Computed values

ordered In0.25Al0.75P (P-43m, no. 215), Sn_P center, ordered phase of the alloy by G0W0 from r2SCAN + r2SCAN relaxation energies (remark: a charge may not be stable; the host's gap may be too narrow; a doubtful quasiparticle; not converged with the cell's size; not checked against measurements) => transition level ε(2+/1+) measured from the VBM 0.22 eV